{"formula": "Sc3UCo6Ge2", "sg": "P3m1", "xc": "HSE", "density of electronic states g(E) within roughly 0.4 eV on either side of the Fermi level [states/eV per atom]": 0.525}
{"formula": "H3Se2", "sg": "P1", "xc": "PET-OMAD-S+D3(BJ) (machine-learned potential)", "bulk elastic modulus [GPa]": 13}